First-principles data

Formula & Space group & Functional & Result \\
\hline
monoclinic V2CaO4 & P21/c, No. 14 & r²SCAN+U & net spin moment 0.0 Bohr magnetons per atom \\
hexagonal BaZnBO3F & P-6, No. 174 & hybrid DFT (HSE06) & HSE06-calculated scattering efficiency S of the strongest Raman band above 50 cm⁻¹ 37.0 10⁻⁹ per cm and steradian; sum of HSE06 scattering efficiencies of all Raman peaks above 50 cm⁻¹ excluding longitudinal optical phonons 84.5 10⁻⁹ per cm and steradian; HSE06 area fraction of the strongest peak in the Raman spectrum 44 %; highest zone-centre vibrational wavenumber from HSE06, excluding the LO shift 1270 cm^-1 \\